DFT results

Crystal  Symmetry  Case  Method  Remark  Result  experimental value
Sn$_2$As$_3$O$_{10}$  No. 8  -  r2SCAN  -  mass density 4.877 g/cc; average distance from each atom to its closest neighbor 1.752 Å; a-axis lattice constant 5.640 Å; b lattice parameter 15.01 Å; cell parameter along the c axis 5.056 Å; cell angle beta (conventional cell) 98.06 degrees  -
TlCrO2Cl2  Pmm2  spins alternating (100) planes  r2SCAN+rVV10  -  mass density 5.482 g/cc; average distance from each atom to its closest neighbor 2.196 Å  -
WV$_4$  No. 87  -  r2SCAN  -  mass density 9.312 g/cc; average distance from each atom to its closest neighbor 2.602 Å; a-axis lattice constant 6.753 Å; cell parameter along the c axis 3.031 Å; avg. NN distance at the V site (14 neighbors) 2.791 Å  -
Fe$_2$Pd$_3$Pt$_2$Ni  No. 38  -  PBEsol  -  mass density 13.52 g/cc; average distance from each atom to its closest neighbor 2.580 Å; a-axis lattice constant 2.687 Å; b lattice parameter 5.375 Å; cell parameter along the c axis 14.97 Å; avg. NN distance at the Pd site (13 neighbors) 2.750 Å  -
perovskite KNiF3  Pm-3m  +1.5% biaxial strain in the (001) plane  r2SCAN  -  mass density 3.948 g/cc; average distance from each atom to its closest neighbor 2.170 Å; shortest K–X distance (X in the first shell) 2.834 Å; maximum distance from K to its first-shell neighbors 2.866 Å; perpendicular strain ε$_⊥$ along the (001) normal -0.802 %  unstrained KNiF3 (perovskite, Pm-3m): density = 3.99 g/cm³
NaBe2Zn2P3  R-3m  R-3m order with 100% unlike pairs  HSE06  -  mass density 3.277 g/cc; average distance from each atom to its closest neighbor 2.346 Å; a-axis lattice constant 3.824 Å; cell parameter along the c axis 63.57 Å  -
Pb$_4$S$_2$SeTe  No. 160  R3m site ordering, fraction of unlike pairs = 10%  r2SCAN  -  mass density 7.798 g/cc; average distance from each atom to its closest neighbor 3.063 Å; a-axis lattice constant 4.360 Å; cell parameter along the c axis 85.34 Å  -
Hf$_2$Pt$_6$B  No. 225  -  r2SCAN  -  mass density 18.29 g/cc; average distance from each atom to its closest neighbor 2.299 Å; a-axis lattice constant 8.236 Å; avg. NN distance at the Hf site (12 neighbors) 2.913 Å  -
rock-salt CuH  -  -  PBEsol  -  mass density 7.645 g/cc; average distance from each atom to its closest neighbor 1.914 Å; a-axis lattice constant 3.828 Å; avg. NN distance at the Cu site (6 neighbors) 1.914 Å  CuH (wurtzite (B4), P63mc): density = 6.38 g/cm³
PdAu$_5$Ag$_4$  No. 65  -  r2SCAN  doubtful: two programs disagree under PBEsol  mass density 14.79 g/cc  -
PtCoSi$_4$  No. 166  -  r2SCAN  -  mass density 7.163 g/cc; average distance from each atom to its closest neighbor 2.322 Å; a-axis lattice constant 3.879 Å; cell parameter along the c axis 39.12 Å; avg. NN distance at the Pt site (8 neighbors) 2.476 Å  -
BaYCu2Sn2  P-3m1  -  r2SCAN  -  mass density 6.415 g/cc; average distance from each atom to its closest neighbor 2.894 Å; a-axis lattice constant 4.620 Å; cell parameter along the c axis 8.273 Å; avg. NN distance at the Sn site (3 neighbors) 2.685 Å  -
Hg$_2$Mn$_2$STe$_3$  No. 47  -  r2SCAN  -  mass density 7.587 g/cc; average distance from each atom to its closest neighbor 2.827 Å; a-axis lattice constant 4.066 Å; b lattice parameter 5.999 Å; cell parameter along the c axis 8.308 Å; avg. NN distance at the Mn site (6 neighbors) 2.946 Å  -
Co$_2$Cu$_7$Sn$_3$  No. 156  -  PBEsol  -  mass density 9.487 g/cc; average distance from each atom to its closest neighbor 2.562 Å; a-axis lattice constant 4.228 Å; cell parameter along the c axis 10.39 Å; avg. NN distance at the Co site (14 neighbors) 2.757 Å  -
CsInI3  No. 148  -  PBEsol  -  mass density 4.793 g/cc; average distance from each atom to its closest neighbor 3.210 Å; a-axis lattice constant 8.522 Å; cell parameter along the c axis 20.77 Å; avg. NN distance at the I site (2 neighbors) 3.016 Å  -
Cu$_3$AuS$_2$  No. 155  -  PBEsol  -  mass density 6.868 g/cc; average distance from each atom to its closest neighbor 2.180 Å; a-axis lattice constant 6.894 Å; cell parameter along the c axis 7.960 Å; avg. NN distance at the Cu site (2 neighbors) 2.157 Å  -
Na2SnMoN4  I-4  -  HSE06  -  mass density 4.253 g/cc; average distance from each atom to its closest neighbor 2.024 Å; a-axis lattice constant 5.307 Å; cell parameter along the c axis 8.779 Å; avg. NN distance at the Sn site (4 neighbors) 2.035 Å  -
ZrGeSi4N8  I-4  -  HSE06  -  mass density 4.316 g/cc; average distance from each atom to its closest neighbor 1.761 Å; a-axis lattice constant 6.731 Å; cell parameter along the c axis 6.595 Å; avg. NN distance at the Zr site (4 neighbors) 2.010 Å  -
CrAsS$_4$  No. 12  C2 before optimization  r2SCAN+rVV10  -  mass density 3.363 g/cc; average distance from each atom to its closest neighbor 2.215 Å; a-axis lattice constant 11.29 Å; b lattice parameter 7.264 Å; cell parameter along the c axis 6.144 Å; cell angle beta (conventional cell) 90.89 degrees  -
PtVGeSi  No. 99  -  r2SCAN  -  mass density 9.934 g/cc; average distance from each atom to its closest neighbor 2.521 Å; a-axis lattice constant 3.331 Å; cell parameter along the c axis 5.223 Å; avg. NN distance at the V site (6 neighbors) 2.554 Å  -
CaReSb2  P4/nmm  -  r2SCAN  -  mass density 8.032 g/cc; average distance from each atom to its closest neighbor 2.899 Å; a-axis lattice constant 4.228 Å; cell parameter along the c axis 10.87 Å; avg. NN distance at the Re site (4 neighbors) 2.691 Å  -
ordered ScAs$_{0.5}$Sb$_{0.5}$  No. 123  -  r2SCAN  -  mass density 5.142 g/cc; average distance from each atom to its closest neighbor 2.849 Å; a-axis lattice constant 4.029 Å; cell parameter along the c axis 5.703 Å; shortest interatomic distance involving Sc 2.849 Å  -
NbTiN  No. 129  -  r2SCAN  -  mass density 6.591 g/cc; average distance from each atom to its closest neighbor 2.056 Å; a-axis lattice constant 3.132 Å; cell parameter along the c axis 7.952 Å; Ti-site bond distance averaged over the first neighbor shell 1.998 Å  -
Co$_2$B  No. 62  -  r2SCAN  -  mass density 8.203 g/cc; average distance from each atom to its closest neighbor 2.061 Å; a-axis lattice constant 5.156 Å; b lattice parameter 3.298 Å; cell parameter along the c axis 6.128 Å; shortest interatomic distance involving Co 2.026 Å  Co2B (I4/mcm): density = 8.048 g/cm³ (X-ray)
CuSnSb  No. 107  -  r2SCAN+D3(BJ)  -  mass density 7.792 g/cc; average distance from each atom to its closest neighbor 2.822 Å; a-axis lattice constant 3.193 Å; cell parameter along the c axis 12.71 Å; avg. NN distance at the Sn site (13 neighbors) 3.263 Å  -
Pt$_2$Ni$_9$Ge  No. 139  I4/mmm site ordering, fraction of unlike pairs = 67%  r2SCAN  -  mass density 11.75 g/cc; average distance from each atom to its closest neighbor 2.532 Å; a-axis lattice constant 5.098 Å; cell parameter along the c axis 21.56 Å  -
Ta2O5  Cmmm  started as P2/m  PBEsol  -  mass density 7.584 g/cc; average distance from each atom to its closest neighbor 1.936 Å; a-axis lattice constant 3.845 Å; b lattice parameter 13.02 Å; cell parameter along the c axis 3.866 Å; shortest interatomic distance involving Ta 1.903 Å  Ta2O5 (phase not stated): density = 8.2 g/cm³ (printed as specific gravity)
NpSn$_3$  No. 221  biaxially strained by +4.5% in the (001) plane  PBEsol  -  mass density 9.927 g/cc; average distance from each atom to its closest neighbor 3.231 Å; shortest Np–X distance (X in the first shell) 3.231 Å; maximum distance from Np to its first-shell neighbors 3.374 Å; perpendicular strain ε$_⊥$ along the (001) normal -4.567 %  -
TlMnF$_3$  No. 221  +1% axial strain in the [001] direction  PBEsol  -  mass density 7.029 g/cc; average distance from each atom to its closest neighbor 2.276 Å; shortest Tl–X distance (X in the first shell) 2.965 Å; maximum distance from Tl to its first-shell neighbors 2.985 Å; mean transverse normal strain -0.307 %  unstrained TlMnF3 (cubic perovskite, Pm-3m): density = 6.79 g/cm³
Cu5FCl4  I4/mmm  -  r2SCAN  -  mass density 4.807 g/cc; average distance from each atom to its closest neighbor 2.314 Å; a-axis lattice constant 8.396 Å; cell parameter along the c axis 4.690 Å; Cu-site bond distance averaged over the first neighbor shell 2.431 Å  -
VMo$_5$ZrN$_7$  No. 160  -  r2SCAN  doubtful  mass density 8.214 g/cc; average distance from each atom to its closest neighbor 2.121 Å; a-axis lattice constant 3.155 Å; cell parameter along the c axis 50.65 Å; avg. NN distance at the Mo site (6 neighbors) 2.190 Å  -
W2SnSe4Te2  P3m1  -  r2SCAN+rVV10  -  mass density 8.144 g/cc; average distance from each atom to its closest neighbor 2.794 Å; a-axis lattice constant 3.318 Å; cell parameter along the c axis 22.61 Å; avg. NN distance at the Sn site (6 neighbors) 3.315 Å  -